First-principles data

r²SCAN gives Al2MgLi2Te5 (#20) a formation energy of -0.89 eV atom⁻¹.
GGA-PBE predicts that Ga5CoLu (#123) has a formation energy of -0.43 eV atom⁻¹.